DFT results

c-Si, C_i defect, charge-neutral / DFT (PBEsol) (remark: rough, as its electronic state depends on the k-points; rough, as it relaxed to another structure than r2SCAN's; that move may be an artifact of one k-point; rough, as its distortion may be an artifact of one k-point) / nearest-neighbor C–Si distance: 1.76 Å / radial force constant of the shortest C–Si pair: 21.0 eV/Å² / C–Si distance (2nd to 3rd nearest Si atoms): 1.82 Å / bond-stretching force constant between carbon and each of its 2nd to 3rd closest silicon atoms: 14.9 eV/Å² / C–Si distance (4th nearest Si atom): 3.07 Å / bond-stretching force constant k between C and its 4th closest Si atom: 0.5 eV/Å²